At the PBEsol on HSE06 geometries level, a N–Mn defect pair (N_i–Mn_Ga) in wurtzite GaN (P6_3mc, #186) (charge +1, spin 2, about Cs symmetry, nucleus: Mn with 5 N at 1.83 to 2.03 Å, part of the defect and with the most spin) (remark: transition-metal guests' couplings missed their lab check; a state with opposed spins is lower; not HSE06's ground state; the orbital term is left out, and may be large) shows an isotropic part of the manganese-55 hyperfine interaction of -63.1 MHz and a ⁵⁵Mn anisotropic hyperfine coupling b (A∥ = a + 2b) of -19.8 MHz.